strontium gallium nitride (SrGaN) (No. 129), temperature: 100
functional: DFT-HSE06
proportion of heat-carrying phonon scattering due to 4-phonon interactions at 100 K (Peierls-Boltzmann equation, HSE06 hybrid functional): 15.1 %
mean free path above which phonons carry half of the heat at 100 K (Boltzmann transport, HSE06): 40.9 nm